crystal	space group	method	result
chalcopyrite BeGeP2	-	r²SCAN	volume 17 Å³ per atom
NaCa3GaAs2Te2	#14	r2SCAN+rVV10	formation energy -1.3 eV per atom